At the HSE06 level, ZnAl2Te4 [I-4] shows a net magnetic moment of 0.00 μB/atom. At the r2SCAN level, monoclinic F1 Mo1 N7 O24 Sr16 Ta7 [#6] shows a net magnetic moment of 0.00 μB/atom. At the r2SCAN+rVV10 level, cubic Bi2 Mg1 Te4 [#227] shows a volume of 36.1 Å³/atom. At the r2SCAN level, monoclinic Li7 Nb9 O18 [#8] shows a volume of 10.5 Å³/atom.